Simulation summary

formula	symmetry	system	theory	result	experimental value
AgNb6Pt	Pm-3	-	r²SCAN	lattice parameter a 5.195 Å; ρ 10.19 g/cc; avg. NN distance rNN 2.637 Å	-
NaInSnF6	P312	-0.5% biaxial strain in the (0001) plane	HSE	lattice parameter a 5.819 Å; lattice parameter c 5.810 Å; ρ 3.611 g/cc; avg. NN distance rNN 2.109 Å; distance from sodium to the closest atom in its first coordination shell 2.323 Å; longest center-to-vertex distance in the Na coordination polyhedron 2.323 Å	-
CaYLiS3	C2/m	-	r²SCAN	lattice parameter a 16.79 Å; b-axis lattice constant 3.867 Å; lattice parameter c 8.095 Å; ρ 3.027 g/cc; avg. NN distance rNN 2.644 Å; cell angle beta (conventional cell) 104.3 deg	-
Ta2Pt3	Fmmm	-	r²SCAN	lattice parameter a 3.971 Å; b-axis lattice constant 3.990 Å; lattice parameter c 20.20 Å; ρ 19.66 g/cc; avg. NN distance rNN 2.778 Å; Pt–neighbour distance averaged over the 12 closest atoms 2.839 Å	-
GeI2Sr4Te	P2/m	uniaxial [100] strain of -3%	r²SCAN	lattice parameter a 8.055 Å; b-axis lattice constant 4.778 Å; lattice parameter c 8.423 Å; ρ 4.355 g/cc; avg. NN distance rNN 3.213 Å; distance from iodine to the closest atom in its first coordination shell 3.470 Å	-
InLiSSe	I2_12_12_1	uniaxial [100] strain of -3%	r²SCAN	lattice parameter a 5.611 Å; b-axis lattice constant 5.961 Å; lattice parameter c 11.62 Å; ρ 3.979 g/cc; avg. NN distance rNN 2.477 Å; distance from selenium to the closest atom in its first coordination shell 2.544 Å	-
AuNb3	Pm-3n	-	r²SCAN	lattice parameter a 5.216 Å; ρ 11.13 g/cc; avg. NN distance rNN 2.685 Å; distance from niobium to the closest atom in its first coordination shell 2.608 Å; longest center-to-vertex distance in the Nb coordination polyhedron 3.194 Å	a = 5.203 Å (W3O type (cP8), polycrystal, X-ray diffraction)
MgO8S2Sr	R-3	-1.5% biaxial strain parallel to (0001)	HSE	lattice parameter a 4.736 Å; lattice parameter c 21.91 Å; ρ 3.559 g/cc; avg. NN distance rNN 1.629 Å; distance from oxygen to the closest atom in its first coordination shell 1.467 Å; longest center-to-vertex distance in the O coordination polyhedron 1.482 Å	-